trigonal iridium ditelluride
functional: SevenNet-0 (machine-learned potential)
formation enthalpy: -0.31 eV atom⁻¹

SnGeSi2O8 in Pm
functional: SevenNet-l3i5+D3(BJ) (machine-learned potential)
formation enthalpy: -2.14 eV atom⁻¹

TiC2O6 in C222
functional: DFT-PBE
formation enthalpy: -1.51 eV atom⁻¹

skippenite (Bi2Se2Te) in R-3m
functional: r2SCAN+D3(BJ)
remark: doubtful: it includes the strain energy of another functional's geometry
formation enthalpy: -0.35 eV atom⁻¹
measured: formation enthalpy = -128 kJ/mol